DFT results

compound & symmetry & case & functional & remark & result \\
\hline
reaction chd* → cyclo[CH2CHCHCHCHCH]* + H* on Ru(0001) precovered with 3.1 Me-amd per nm² & - & 1.59 nm² cell, Me-amd: N,N'-dimethylacetamidinate, chd: 1,3-cyclohexadiene & RPBE//rev-vdW-DF2 & the reactant is unbound in this method, so this means little & activation barrier from the adsorbed reactant 3.31 eV \\
amorphous In-Ga mixed oxide with a molar In-to-Ga ratio of 2:1 & - & O atom (bonded to 1 In and 2 Ga at 1.92 to 2.06 Å), defect-free quenched configuration #5 & DFT (r2SCAN) & such values missed their lab check; a learned potential made the glass & quadrupole coupling C_Q of ¹⁷O 6.20 MHz; field-gradient asymmetry η 0.20 \\
2H-MoS2 & P63/mmc & Cl on S's site next to N on S's site, 2H polytype, at the measured lattice, charge -1, Cs symmetry, local vibrational mode: the highest of 4 & hybrid DFT (HSE06) & - & harmonic wavenumber 600 cm-1 \\
bixbyite In2O3 & Ia-3 & Hf on In's site next to N on O's site, in its lowest form at each charge & DFT (r2SCAN) & the pair may not be bound; the supercell may bias an open shell's anisotropy; not checked against measurements & lowest principal value of the elastic dipole (positive if it expands the crystal) (charge +1, Fermi level at the valence band top) 0.1 eV; middle principal value of the elastic dipole (positive if it expands the crystal) (charge +1, Fermi level at the valence band top) 1.2 eV; highest principal value of the elastic dipole (positive if it expands the crystal) (charge +1, Fermi level at the valence band top) 2.7 eV \\